First-principles data

Task: estimate the DFT-HSE06 result for Cl1 Cu1 H6 N1 O6 Se2 [#62].
Answer: calculated smallest direct band-gap energy E_g,dir 4.04 eV

Q: What does GW (G0W0@r²SCAN) give for CdZnTe2 (cadmium zinc telluride) [#160]?
A: The calculated smallest direct band-gap energy E_g,dir is 1.94 eV, the QP weight at the VBM is 0.78, the QP renormalization factor Z_CBM is 0.80, the calculated E_g^SOC is 1.67 eV and the calculated lowest direct bandgap including spin-orbit interaction is 1.67 eV.

Q: What does r²SCAN+rVV10 give for NaYSn2Cl8 (sodium yttrium tin chloride) [#10]?
A: The calculated smallest direct band-gap energy E_g,dir is 3.38 eV and the calculated E_g^SOC is 3.26 eV.

Task: estimate the DFT-HSE06 result for Ca5 N2 Se2 [#12].
Answer: calculated smallest direct band-gap energy E_g,dir 2.10 eV and calculated E_g^SOC 2.09 eV